Calculations on Bi4 Br2 O9 Po2 (space group P4mm, tetragonal) with r2SCAN+rVV10 yield a field gradient Vzz (Br) of 3.07 ×10²¹ V/m², a field gradient's asymmetry (Br) of 0.51, a quadrupole coupling size (Br) of 22.9 MHz and a highest NQR line (Br) of 11.9 MHz.

Calculations on As1 Cr1 Ge1 O1 (space group Pmc2$_{1}$, orthorhombic) with DFT (r2SCAN) yield a field gradient Vzz (O) of 6.86 ×10²¹ V/m², a field gradient's asymmetry (O) of 0.00, a quadrupole coupling size (O) of 4.25 MHz and a highest NQR line (O) of 1.27 MHz.

With r2SCAN+rVV10, we obtain for Ag1 Ba2 Hf1 S5 (space group Cmc2$_{1}$, orthorhombic) a field gradient Vzz (Ag) of -8.17 ×10²¹ V/m², a field gradient's asymmetry (Ag) of 0.40, a field gradient Vzz (Hf) of -12.2 ×10²¹ V/m², a field gradient's asymmetry (Hf) of 0.67, a quadrupole coupling size (Hf) of 997 MHz and a highest NQR line (Hf) of 203 MHz.

Calculations on C$_{8}$H$_{16}$N$_{2}$O$_{8}$S$_{2}$ (space group P-1, triclinic) with r2SCAN+rVV10 yield a field gradient Vzz (N) of 2.54 ×10²¹ V/m², a field gradient's asymmetry (N) of 0.37, a quadrupole coupling size (N) of 1.25 MHz, a highest NQR line (N) of 1.06 MHz, a field gradient Vzz (S) of -23.9 ×10²¹ V/m² and a field gradient's asymmetry (S) of 0.70.